formula; system; theory; remark; result
clean (0001) surface of ruthenium; "reaction Hf(NMe2)4 → Hf(NMe2)3* + NMe2* (Hf(NMe2)4 = tetrakis(dimethylamido)hafnium) at a full inhibitor layer of HCOOH (bound by HCOOH → CHO2* + ½ H2; 7.6 per nm²), 1.57 nm² cell, gas at 10 Pa"; transition-state theory on optB88-vdW//r2SCAN+rVV10; "not checked against measurements; from a constrained structure, not a true saddle; the final products' energy is unknown; the inhibitors move aside, over an unknown barrier; with estimated vibrations"; "log10 of the net rate per site in s⁻¹ at 150 °C, ignoring competing reactions -53.4; log10 of the net rate per site in s⁻¹ at 250 °C, ignoring competing reactions -44.5; log10 of the net rate per site in s⁻¹ at 350 °C, ignoring competing reactions -38.4"
amorphous HfO2 with 6.7 OH per nm²; "reaction O-H* + Hf(NEtMe)4 → O-Hf(NEtMe)3* + HNEtMe (Hf(NEtMe)4 = tetrakis(ethylmethylamido)hafnium) at a full inhibitor layer of butanethiol (bound by BuSH + OH* → C4H9S* + H2O; 3.3 per nm²), 1.19 nm² cell, gas at 10 Pa"; transition-state theory on HSE06-D3(BJ)//r2SCAN+rVV10; "not checked against measurements; a surface atom is drawn up, over an unknown barrier; from a constrained structure, not a true saddle; one patch of a glass that a learned potential made; the separated products may be too high; with estimated vibrations"; "log10 of the net rate per site in s⁻¹ at 150 °C, ignoring competing reactions -14.8; log10 of the net rate per site in s⁻¹ at 250 °C, ignoring competing reactions -13.4; log10 of the net rate per site in s⁻¹ at 350 °C, ignoring competing reactions -12.4"
bare (100) face of TiN; "reaction Ru(dmbd)(CO)3 → Ru(dmbd)(CO)2* + CO* (Ru(dmbd)(CO)3 = tricarbonyl(2,3-dimethylbutadiene)ruthenium) at a full inhibitor layer of aniline (bound by aniline → C6H6N* + ½ H2; 4.5 per nm²), 1.78 nm² cell, gas at 10 Pa"; transition-state theory on optB88-vdW//r2SCAN+rVV10; "not checked against measurements; from a constrained structure, not a true saddle; its electronic state is in doubt; the final products' energy is unknown; the inhibitors move aside, over an unknown barrier; with estimated vibrations"; "log10 of the net rate per site in s⁻¹ at 150 °C, ignoring competing reactions -43.7; log10 of the net rate per site in s⁻¹ at 250 °C, ignoring competing reactions -35.9; log10 of the net rate per site in s⁻¹ at 350 °C, ignoring competing reactions -30.5"
a-SiO₂ slab with 4.1 surface OH per nm²; "reaction C5H15N2OSi* + H* → C5H16N2OSi at a full inhibitor layer of tris(dimethylamino)(methyl)silane (bound by SiMe(NMe2)3 + H* → SiC5H15N2* + C2H7N; 1.4 per nm²), 1.45 nm² cell"; transition-state theory on ωB97M-V//r2SCAN+rVV10; "r2SCAN+rVV10 missed its lab check on layers' densities and losses; no saddle was found; one patch of a glass that a learned potential made; the slab has a lower form; with estimated vibrations"; "log10 of the net rate per site in s⁻¹ at 150 °C, ignoring competing reactions -38.8; log10 of the net rate per site in s⁻¹ at 250 °C, ignoring competing reactions -27.6; log10 of the net rate per site in s⁻¹ at 350 °C, ignoring competing reactions -20.0; log10 of the net rate per site in s⁻¹ at 450 °C, ignoring competing reactions -14.5"
amorphous Si₃N₄ with surface densities of 4.3 NH₂ and 4.3 NH per nm²; "reaction N-[C4H8O]* + RuCp2 → N-Ru(C5H5)* + [C4H8O]C5H5* (RuCp2 = bis(cyclopentadienyl)ruthenium) at a full inhibitor layer of butanal (bound by butanal → C4H8O*; 0.9 per nm²), 1.16 nm² cell, gas at 10 Pa"; transition-state theory on rev-vdW-DF2//r2SCAN+rVV10; "not checked against measurements; a higher saddle may lie on the way; from a constrained structure, not a true saddle; its edge-sharing tetrahedra may be unusually reactive; one patch of a glass that a learned potential made; the product can fall back, so it assumes a further step that takes 1 s; the slab has a lower form; with estimated vibrations"; "log10 of the net rate per site in s⁻¹ at 150 °C, ignoring competing reactions -35.7; log10 of the net rate per site in s⁻¹ at 250 °C, ignoring competing reactions -30.0; log10 of the net rate per site in s⁻¹ at 350 °C, ignoring competing reactions -27.3"
clean (110) surface of tungsten; "reaction HfCp(NMe2)3 → C11H22HfN3* + H* (by C-H scission; HfCp(NMe2)3 = (cyclopentadienyl)tris(dimethylamido)hafnium) at a full inhibitor layer of pyrrole (bound by pyrrole → C4H4N* + ½ H2; 4.7 per nm²), less one molecule per cell,, 1.48 nm² cell, gas at 10 Pa"; transition-state theory on optB88-vdW//r2SCAN+rVV10; "not checked against measurements; a product has no bond to the surface, and might desorb; assumes that the H is carried off; with estimated vibrations"; "log10 of the net rate per site in s⁻¹ at 150 °C, ignoring competing reactions -1.9; log10 of the net rate per site in s⁻¹ at 250 °C, ignoring competing reactions -2.8; log10 of the net rate per site in s⁻¹ at 350 °C, ignoring competing reactions -3.5"
clean (111) surface of copper; "reaction [C4H9S]* + Hf(NMe2)4 → NMe2* + [C4H9S]Hf(NMe2)3* (Hf(NMe2)4 = tetrakis(dimethylamido)hafnium) at a full inhibitor layer of diethyl sulfide (bound by Et2S → C4H9S* + ½ H2; 2.7 per nm²), 1.48 nm² cell, gas at 10 Pa"; transition-state theory on optB88-vdW//r2SCAN+rVV10; "not checked against measurements; the product can fall back, so it assumes a further step that takes 1 s; with estimated vibrations"; "log10 of the net rate per site in s⁻¹ at 150 °C, ignoring competing reactions -26.9; log10 of the net rate per site in s⁻¹ at 250 °C, ignoring competing reactions -25.3; log10 of the net rate per site in s⁻¹ at 350 °C, ignoring competing reactions -24.2"
a-Ta₂O₅ slab with 4.7 surface OH per nm²; reaction O-H* + Si(nPr)(OMe)3 → O-Si(nPr)(OMe)2* + MeOH (Si(nPr)(OMe)3 = trimethoxy(propyl)silane), 1.27 nm² cell, gas at 10 Pa; transition-state theory on ωB97M-V//r2SCAN+rVV10; "r2SCAN+rVV10 missed its lab check on sticking probabilities; one patch of a glass that a learned potential made; other bonds change too; the saddle may be that of another motion; the slab has a lower form"; "log10 of the net rate per site in s⁻¹ at 150 °C, ignoring competing reactions -2.2; log10 of the net rate per site in s⁻¹ at 250 °C, ignoring competing reactions -1.0; log10 of the net rate per site in s⁻¹ at 350 °C, ignoring competing reactions -1.5; log10 of the net rate per site in s⁻¹ at 450 °C, ignoring competing reactions -1.9"